Simulation summary

At the PBEsol level, a two-dimensional crystal of GaInS$_2$ (in-plane strain: -3%, biaxial) shows an E(ε) − E(0) of 17.39 meV atom⁻¹ and a mean normal membrane stress (tension positive) of -3.258 N/m. According to PET-OMat-S (machine-learned potential), CoNiAu2Sn4 in P2/m (+3% biaxial strain in the (100) plane) has an E(ε) − E(0) of 16.26 meV atom⁻¹ and a direction-averaged in-plane stress σ$_{ip}$ (positive for tension) of 4.250 GPa. According to PBEsol, cubic SrTiO3 in Pm-3m (+0.75% shear strain between [110] and [001]) has an E(ε) − E(0) of 0.218 meV atom⁻¹ and a shear component of the stress tensor of 0.855 GPa. According to SevenNet-0 (machine-learned potential), sodium lanthanum titanate in I-42m, tetragonal (+2.4% (001) biaxial strain, out-of-plane dimension fixed) has an E(ε) − E(0) of 14.63 meV atom⁻¹ and a direction-averaged in-plane stress σ$_{ip}$ (positive for tension) of 8.015 GPa. At the PET-OMat-S (machine-learned potential) level, Cd$_2$S$_4$SeZn$_3$ in R3m, rhombohedral (-3.6% (0001) biaxial strain, out-of-plane dimension fixed) shows an E(ε) − E(0) of 26.19 meV atom⁻¹ and a direction-averaged in-plane stress σ$_{ip}$ (positive for tension) of -5.449 GPa. At the MACE-MPA-0 (machine-learned potential) level, AlInO$_3$ in R32, rhombohedral (+1% (0001) biaxial strain, out-of-plane dimension fixed) shows an E(ε) − E(0) of 3.227 meV atom⁻¹ and a direction-averaged in-plane stress σ$_{ip}$ (positive for tension) of 4.656 GPa. At the rev-vdW-DF2 level, h-BN in P63/mmc (+1% uniaxial strain along [0001]) shows an E(ε) − E(0) of 0.021 meV atom⁻¹ and a σ$_{uniaxial}$ (tensile > 0) of 0.340 GPa. According to SevenNet-l3i5 (machine-learned potential), As$_2$In$_4$PSb in R3m, rhombohedral (under biaxial strain of +1% in the (0001) plane) has an E(ε) − E(0) of 1.631 meV atom⁻¹ and a direction-averaged in-plane stress σ$_{ip}$ (positive for tension) of 0.845 GPa. According to Tersoff (force field), GeSi in Ama2, orthorhombic (-2% uniaxial strain parallel to [010]) has an E(ε) − E(0) of 2.796 meV atom⁻¹ and a σ$_{uniaxial}$ (tensile > 0) of -2.082 GPa. According to PET-MAD-S 1.6 (machine-learned potential), Ge$_2$NiPd in Pmn2$_1$, orthorhombic (-0.5% uniaxial strain parallel to [100]) has an E(ε) − E(0) of 0.079 meV atom⁻¹ and a σ$_{uniaxial}$ (tensile > 0) of -0.337 GPa. According to SevenNet-l3i5 (machine-learned potential), FeLi$_2$Ni$_3$O$_8$ in R-3m, rhombohedral (+2.25% (0001) biaxial strain, out-of-plane dimension fixed) has an E(ε) − E(0) of 8.072 meV atom⁻¹ and a direction-averaged in-plane stress σ$_{ip}$ (positive for tension) of 5.567 GPa. According to MACE-MPA-0 (machine-learned potential), AlIn$_2$NSb$_2$ in I-4m2, tetragonal (under biaxial strain of -1% in the (001) plane) has an E(ε) − E(0) of 0.894 meV atom⁻¹ and a direction-averaged in-plane stress σ$_{ip}$ (positive for tension) of -0.551 GPa. At the PBE level, Au$_2$CuIn in P4/mmm, tetragonal (+3% (001) biaxial strain, out-of-plane dimension fixed) (remark: doubtful) shows an E(ε) − E(0) of 18.45 meV atom⁻¹. According to LDA, CdHgSSe in R3m (+1.6% uniaxial strain along [0001]) has an E(ε) − E(0) of 1.386 meV atom⁻¹ and a σ$_{uniaxial}$ (tensile > 0) of 1.075 GPa. According to PBEsol, cubic barium titanate (-4.5% (001) biaxial strain, out-of-plane dimension fixed) has an E(ε) − E(0) of 81.02 meV atom⁻¹ and a direction-averaged in-plane stress σ$_{ip}$ (positive for tension) of -25.71 GPa. At the SevenNet-0 (machine-learned potential) level, L11 CoPt in R-3m, rhombohedral (-4.5% uniaxial strain parallel to [0001]) shows an E(ε) − E(0) of 20.88 meV atom⁻¹ and a σ$_{uniaxial}$ (tensile > 0) of -10.37 GPa.